DFT results

We ran r2SCAN+rVV10 on TiSiC2 (Pmm2) (on the lattice of PbSiC2) and found that its near-Fermi-level density of states (DOS, window half-width ≈ 0.2 eV) is 0.503 states/eV per atom.